Computed values

compound; symmetry; case; method; remark; result
Co2V2O7; C2/m; (110) surface, 9.8 Å film; HSEsol; -; calculated band gap 3.16 eV
Ba3Rh2BiO9; P-3m1, #164; neutral barium monovacancy (VBa) (site 2 of 2), supercell size: 30 atoms, reference: pure elements; r²SCAN+rVV10; -; defect formation energy 8.43 eV
Sn6B3O9BrCl2; R3; -; GGA-PBEsol; doubtful; mean electron mass 0.82 electron masses
ZrIrSb; P-42m; -; HSE12s+SOC; -; volume 21.3 Å³ per atom
CuAu-type NbIr; -; palladium incorporated on the niobium sublattice (PdNb), 1 out of 16; r²SCAN; -; density of states within about 0.4 eV of the Fermi level 0.733 states/eV per atom
Nb5Te4; I4/m, #87; iridium incorporated on the niobium sublattice (IrNb) (7-fold site), 1 out of 15; GGA-PBEsol; -; density of states within about 0.4 eV of the Fermi level 0.626 states/eV per atom
ordered Rb2S0.5Se0.5(101) surface; P4/mmm, #123; 18.0 Å thick film; HSE; -; surface energy 0.15 J/m²
Cs2SnCl2At2; I4/mmm, #139; -; GGA-PBEsol; -; lowest optical phonon at the zone centre (negative if imaginary) 20.49 cm⁻¹
HfCuGeSi; P4/nmm, #129; -; r²SCAN; -; density of states within about 0.4 eV of the Fermi level 0.329 states/eV per atom
Nb3Al5; P4/mmm, #123; germanium incorporated on the aluminum sublattice (GeAl) (next to 6 Al and 6 Nb), 1 out of 20; r²SCAN; -; density of states within about 0.4 eV of the Fermi level 0.416 states/eV per atom
K2AgVSe4; Fddd; (100) surface, 4.4 Å film; GGA-PBEsol; -; net moment 0.25 μB per atom
Ca3Zn2Ge4; C2/m; (010) surface, 6.3 Å film; r²SCAN; -; "mean distance to the nearest neighbour 2.680 Å; distance between the film's outermost nuclei 5.033 Å; shortest distance between two atoms 2.470 Å"
Sc3Pd2Zn(110) surface; P4/mmm, #123; 7.0 Å thick film; HSEsol; doubtful; density of states within about 0.2 eV of the Fermi level 0.515 states/eV per atom
AgBC4N4; P-43m, #215; gold incorporated on the silver sublattice (AuAg), 1 out of 4; HSEsol; -; "calculated widest gap near the Fermi level 5.234 eV; calculated gap between filled and empty levels 5.234 eV"
rhombohedral CrCl3; R-3, #148; 2D slab, 1-layer; r²SCAN; -; net moment 0.75 μB per atom
Cd4HgSe2Te3; Cm; -; HSE; -; "calculated widest gap near the Fermi level 0.723 eV; calculated gap between filled and empty levels 0.723 eV"
CoPtCuAl5(110) surface; P4mm, #99; 6.0 Å thick film; r²SCAN; -; surface energy 1.48 J/m²
NbO; Pm-3m, #221; platinum incorporated on the niobium sublattice (PtNb), 1 out of 12; r²SCAN; -; density of states within about 0.4 eV of the Fermi level 0.379 states/eV per atom
Ti6PdAu; Pm-3; Cu substituting for Pd, 1 in 4; GGA-PBEsol; -; density of states within about 0.4 eV of the Fermi level 1.186 states/eV per atom
MoVS3Se; Pm, #6; 2D slab, 1-layer; LDA; doubtful; work function 6.13 eV
NaSr2TlCl6; R3, #146; zinc incorporated on the thallium sublattice (ZnTl), 1 out of 4; r²SCAN; -; "net spin moment of the cell 1 μB; largest spin moment on one atom 0.417 μB"
RbLiSiF6; P312, #149; neutral native fluorine interstitial (F_i), calculated in a cell of 27 atoms; GGA-PBEsol; -; "net spin moment of the cell 1 μB; largest spin moment on one atom 0.684 μB"
FeGa3; P42/mnm, #136; nitrogen incorporated on the gallium sublattice (NGa) (3-fold site), 1 out of 24; r²SCAN; -; substitution energy 3.04 eV
Ni3AuC; Pm-3m, #221; gallium incorporated on the gold sublattice (GaAu), 1 out of 8; MS-PBEl; doubtful; net spin moment of the cell 2.968 μB